First-principles data

OFR2 predicts that monoclinic O8 Ti3 W1 (space group #3) (remark: doubtful: it includes the strain energy of another functional's geometry) has a formation energy referenced to the Pbcn phases of WO₂ and TiO₂ of 53.24 meV atom⁻¹. OFR2 gives orthorhombic O4 Ti1 W1 (space group #30) (remark: doubtful: it includes the strain energy of another functional's geometry) a formation energy referenced to the Pbcn phases of WO₂ and TiO₂ of 111.1 meV atom⁻¹.